{"formula": "trimethyl(pyrrolidino)silane adsorbed on amorphous SiO2 with 4.1 F per nm²", "case": "adsorbed without dissociation, 0.69/nm²", "xc": "r2SCAN+rVV10", "remark": "one small patch, and a learned potential made the glass; the surface is metastable, as it has a lower form", "shortest nonbonded distance from adsorbate H to surface Si [Å]": 2.90, "largest change in Si-N bond length on adsorption [Å]": 0.011}